Calculations on Re3S3SeTe2 (Cm) with r2SCAN+D3(BJ) yield an average distance from the Re site to its 6 nearest neighbors of 2.529 Å.
With r2SCAN+D3(BJ), we obtain for ordered ReS₁.₂₅Se₀.₇₅ (Cm) an average distance from the Re site to its 6 nearest neighbors of 2.449 Å.
With r2SCAN+D3(BJ), we obtain for ReW₂S₅Te (Cm) an average distance from the Re site to its 6 nearest neighbors of 2.440 Å.